| crystal | space group | system | functional | remark | result | measured |
|---|---|---|---|---|---|---|
| triclinic C6H6TlIO2 | P-1 | using the C6H6AlIO2 cell parameters | rVV10 | - | theoretical band gap 2.3 eV | - |
| monoclinic Ni4La2Sb2CN | C2/m | under uniaxial strain of +1.5% in the [010] direction | GGA-PBEsol | - | volume 16 Å³ per atom | - |
| Co5Ni6Al | Immm | - | r²SCAN | - | lowest optical phonon at the zone centre (negative if imaginary) 138.2 cm⁻¹ | - |
| monoclinic HfCaNa2Te4 | P2/m | (010) in-plane biaxial strain of -1% | HSE | - | lattice constant a 7.536 Å; lattice constant b 4.327 Å; lattice constant c 7.781 Å; density 5.327 g/cm³; mean distance to the nearest neighbour 3.008 Å; shortest distance from Hf to its first shell of neighbours 2.881 Å | - |
| ZrIrAs | P4/nmm | - | mTASK | - | density of states within about 0.4 eV of the Fermi level 0.460 states/eV per atom | - |
| rhombohedral NbHf4CN4 | R3m | - | r²SCAN | - | density 12.60 g/cm³; mean distance to the nearest neighbour 2.246 Å; lattice constant a 3.196 Å; lattice constant c 39.10 Å; mean distance from the Hf site to its 6 nearest neighbours 2.259 Å | - |
| orthorhombic GaIn5N3Sb3 | Pmm2 | - | SevenNet-l3i5 (machine-learned potential) | - | volume 24 Å³ per atom | - |
| tetragonal Al2GaTl2N5 | I-4m2 | using the In2GaAl2N5 cell parameters | r²SCAN | - | theoretical smallest direct gap 0.188 eV | - |
| cubic U2RbKO6 | Fm-3m | under uniaxial strain of +3% in the [111] direction | GGA-PBEsol | - | volume 16 Å³ per atom | - |
| trigonal Al5GaP5As | P3m1 | (0001) in-plane biaxial strain of -2.4% | GFN1-xTB (tight binding) | - | energy relative to the unstrained cell 12.55 meV/atom; mean in-plane stress, positive in tension -4.032 GPa | - |
| orthorhombic PdK2Se2 | Cmc2_1 | - | GGA-PBEsol | - | theoretical smallest direct gap 1.271 eV | - |
| CdI2-type YbI2 | P-3m1 | - | HSE06+D3 | - | volume 41 Å³ per atom | - |
| Hf3TiN2 | Amm2 | +0.5% biaxial strain in the (001) plane | r²SCAN | - | volume 15 Å³ per atom | - |
| NpAu2Ge2 | I4/mmm | - | MACE-MPA-0 (machine-learned potential) | not the ground state | lowest optical phonon at the zone centre (negative if imaginary) 39.11 cm⁻¹ | - |
| orthorhombic SnCa3F2 | Cmcm | at p = 2 GPa | HSE | - | volume 22 Å³ per atom | - |
| hexagonal PdTe | - | - | LDA | - | energy of formation -0.4 eV per atom | formation enthalpy = -37.7 kJ/mol (kotulskite, 298.15 K) |